Calculated properties

Within r2SCAN+rVV10, 33R-SiC [R3m, No. 160] (remark: doubtful: it includes the strain energy of another functional's geometry) is found to have an energy of formation of -0.36 eV/atom. In experiments on SiC (phase not stated), the formation enthalpy is -65.3 kJ/mol (298 K, marked uncertain).
WMo<sub>3</sub>S<sub>5</sub>Se<sub>3</sub> [Pm, No. 6] was studied in GW (G0W0 from PBE), where its theoretical band gap equals 1.12 eV.
Within HSE06@PBE, TlNa<sub>2</sub>AgO<sub>2</sub> [I4mm, No. 107] is found to have a theoretical band gap of 0.96 eV.
In2O [Pn-3m] was studied in WC, where its volume equals 21.6 Å³/atom.
Within DFT-PBE, ZrGe<sub>2</sub>SiO<sub>8</sub> [Cmmm, No. 65] is found to have a theoretical band gap of 2.22 eV.
Au5Sn [R32] (+0.75% biaxial strain in the (0001) plane) was studied in PET-OMat-S (machine-learned potential), where its energy relative to the unstrained cell equals 0.525 meV/atom and its mean in-plane stress, positive in tension equals 0.578 GPa.
Cs<sub>2</sub>Zn<sub>3</sub>N<sub>2</sub>S [P6/mmm, No. 191] was studied in PBE+D3(BJ), where its energy of formation equals -0.11 eV/atom.
Within DFT (LDA), Co4Al3Fe [P4/mmm] (P4/mmm order with 33% unlike pairs) (remark: doubtful: it includes the strain energy of another functional's geometry) is found to have an energy relative to the Im-3m order of 11.74 meV/atom.
Within DFT-PBEsol, BaTl<sub>2</sub> [P6<sub>3</sub>/mmc, No. 194] (+0.5% biaxial strain in the (0001) plane) is found to have a strain normal to the (0001) plane of -0.366 %.
tetragonal PbTiO<sub>3</sub> was studied in LDA+U, where its theoretical smallest direct gap equals 2.815 eV.
Within MACE-MPA-0 (machine-learned potential), Ta6AlSiC4 [P-6m2] is found to have a bulk modulus of 265 GPa.
CdZnTe2 [R-3m] was studied in vdW-DF-cx, where its energy of formation equals -0.20 eV/atom.